[r2SCAN+rVV10//rev-vdW-DF2] adsorbed CH species on the N-terminated (10-11) facet of ε-phase TaN (remark: the same calculation in rev-vdW-DF2 missed its lab check): formation energy ΔEf with respect to gaseous CH4 and H2 = 0.22 eV
[RPBE//rev-vdW-DF2] CHCHCHCHCHC adsorbed on Ru/Si-terminated CsCl-type RuSi(110) (remark: the same calculation in rev-vdW-DF2 missed its lab check): formation energy ΔEf with respect to gaseous CH4 and H2 = 9.41 eV
[rev-vdW-DF2] CH3NHCH adsorbate on Ni-terminated δ-Ni2Si(100) (lattice axes b < a < c) (remark: this method missed its lab check): formation energy E_f with respect to gaseous CH4, NH3 and H2 = 1.76 eV
[DD-PBE0] N on O's site in amorphous InGaZnO4 of low density (5.24 g/cm³), at an O site originally bonded to Ga at 1.87 Å, In at 2.11 Å, In at 2.15 Å, Fermi level at the conduction band minimum, against ½N2 and ½O2 (remark: a learned potential made the glass; not checked against measurements, and a related check on crystals missed; one site in one model): formation energy in charge state +1 = 6.18 eV, formation energy in charge state -1 = 2.78 eV
[optB88-vdW//rev-vdW-DF2] atomic H adsorbed on Mo(321) precovered with 7.2 C per nm², 1.11 nm² cell (remark: the same calculation in rev-vdW-DF2 missed its lab check on clean surfaces; the surface itself rearranges): ΔE_form, H2(g) reference = -0.58 eV, change in E_ads with respect to the pristine surface (positive = less strongly bound) = 0.18 eV
[rev-vdW-DF2] acac adsorbed on Ir(111), acac: acetylacetonate (remark: this method missed its lab check): formation energy E_f with respect to gaseous CH4, H2O and H2 = 4.19 eV
[rev-vdW-DF2] CH3CH2CH adsorbed on the Si-terminated C54 TiSi2(111) surface (remark: this method missed its lab check): formation energy ΔEf with respect to gaseous CH4 and H2 = 2.02 eV
[DD-PBE0] N on O's site in amorphous Ga-Zn oxide (Ga:Zn = 1:1), at an O site originally bonded to Ga at 1.80 Å, Zn at 1.85 Å, Zn at 1.96 Å, Fermi level at the conduction band minimum, against ½N2 and ½O2 (remark: a learned potential made the glass; not checked against measurements, and a related check on crystals missed; a single hole may be bound too weakly; one site in one model): formation energy in charge state 0 = 4.65 eV
[HSE06] near-interface oxygen vacancy in a-Al2O3/a-In3GaZn2O8, with the Fermi level at the a-In3GaZn2O8 VBM and O2 molecules as reference state, 4.2 Å into a-Al2O3 from interface 2, 3 aluminum neighbors (remark: one site in one model; not checked against measurements): defect formation energy in charge state +1 = 2.90 eV, defect formation energy in charge state 0 = 6.16 eV
[RPBE//rev-vdW-DF2] OH adsorbed on Sc/Si-terminated ScSi(010) (axes c < a < b) (remark: the same calculation in rev-vdW-DF2 missed its lab check): formation energy ΔEf with respect to gaseous H2O and H2 = -1.49 eV
[HSE06] an O vacancy near the interface of amorphous HfO2 on amorphous InGaZnO4, 3.3 Å into the amorphous HfO2 from interface 2, at a site bonded to 4 Hf, Fermi level at the VBM of amorphous InGaZnO4, against O2 molecules (remark: one site in one model; a lower structure may be missing; not checked against measurements): defect formation energy in charge state +2 = -2.44 eV
[RPBE//rev-vdW-DF2] Co(CH2CHCH2)(CO) on Co(0001) (remark: the same calculation in rev-vdW-DF2 missed its lab check): reaction energy to form it from solid cobalt and gaseous CH4, H2O and H2 = 5.75 eV
[rev-vdW-DF2] CH3CHCHC adsorbed on N/Ti-terminated TiN(100) (remark: this method missed its lab check): formation energy ΔEf with respect to gaseous CH4 and H2 = 4.96 eV
[HISS] one Si atom replacing C in the vicinity of the SiO2/4H-SiC(11-20) interface, 3.7 Å into the 4H-SiC from interface 2, at a site bonded to 4 Si, Fermi level at the VBM of 4H-SiC, against Si and graphite (remark: one site in one model; includes a wider rearrangement of the stack; not converged with the cell's size; not checked against measurements): defect formation energy in charge state +1 = 2.91 eV
[DD-PBE0] F_O in amorphous In-Ga-Zn-O (In:Ga:Zn = 1:3:2), host O site (original neighbors: Ga 1.84 Å, Zn 1.89 Å, In 2.16 Å), Fermi level: CBM, references: 1/2 F2, 1/2 O2 (remark: a learned potential made the glass; not checked against measurements; one site in one model; may include the glass's own relaxation; the ion has left its site, so it's more like an interstitial near a neutral vacancy): formation energy in charge state -1 = -0.31 eV
[HISS] O interstitial in amorphous In-Zn-O (In:Zn = 2:1), at a site where it rests at charge 0 as a peroxide ion, with O bonded to In at 2.26 Å, In at 2.31 Å, In at 2.34 Å, and O bonded to In at 2.22 Å, In at 2.33 Å, Zn at 2.47 Å, Fermi level at the conduction band minimum, against ½O2 (remark: a learned potential made the glass; not checked against measurements, and a related check on crystals missed; a single hole may be bound too weakly; one site in one model): formation energy in charge state -1 = -0.08 eV